At the transition-state theory on ωB97M-V//r²SCAN+rVV10 level, ethanethiol adsorbed on amorphous SiO2 with 4.1 OH per nm² (1.45 nm² cell, gas at 10 Pa) (remark: not checked against measurements; one patch of a glass that a learned potential made; the slab has a lower form) shows a log10(θ) at adsorption-desorption equilibrium for the intact molecule, 250 °C, reactions ignored of -5.1.
According to transition-state theory on optB88-vdW//r²SCAN+rVV10, tricarbonyl(trimethylenemethane)ruthenium adsorbed on a full inhibitor layer of butanethiol (bound by BuSH → C4H9S* + ½ H2; 5.7 per nm²), less one molecule per cell, on bare Ru(0001) surface (1.57 nm² cell, gas at 10 Pa) (remark: not checked against measurements; the adsorbed precursor has a lower state, perhaps behind a barrier; with estimated vibrations) has a log10(θ) at adsorption-desorption equilibrium for the intact molecule, 250 °C, reactions ignored of -7.8.
According to transition-state theory on ωB97M-V//r²SCAN+rVV10, trimethylaluminium adsorbed on NH$_{2}$/NH-terminated amorphous Si$_{3}$N$_{4}$ (4.3 NH$_{2}$/nm², 4.3 NH/nm²) (1.16 nm² cell, gas at 10 Pa) (remark: not checked against measurements; one patch of a glass that a learned potential made; the slab has a lower form) has a log10(θ) at adsorption-desorption equilibrium for the intact molecule, 250 °C, reactions ignored of -0.2.
At the transition-state theory on rev-vdW-DF2//r²SCAN+rVV10 level, HfI4 adsorbed on a full inhibitor layer of acetylacetone (enol) (bound by Hacac → C5H7O2* + ½ H2; 2.7 per nm²), less one molecule per cell, on bare W(110) surface (1.48 nm² cell, gas at 10 Pa) (remark: not checked against measurements; with estimated vibrations) shows a log10(θ) at adsorption-desorption equilibrium for the intact molecule, 250 °C, reactions ignored of 0.0.